Calculations on CaMnRuAs2 in I-4m2 with r²SCAN yield a compression modulus of 73 GPa.